Ni3Pt (Pmmm), (010) surface, ending in half a plane of Ni over NiPt
functional: DFT-r2SCAN
mean tensile surface stress (τ11 + τ22)/2: 1.5 N/m

Ag2 Cd1 S4 Sn1 (I-42m), aluminum dopant on a tin site, growth conditions most conducive to defect formation
functional: r2SCAN+rVV10 with HSE06 band edges
ΔHf (EF = E_VBM + Eg/2): 0.43 eV

Bi1 Cl6 Na2 (C2/m)
functional: r2SCAN+rVV10
layer exfoliation energy: 9.7 meV/Å^2
exfoliation energy per atom: 45 meV per atom
single-layer ionization energy (IE): 7.71 eV

CdZn4Te4Se (Imm2), (010) surface, ending in Zn over Te, Te, Zn and CdSe
functional: r2SCAN+rVV10
specific surface energy: 0.46 J/m2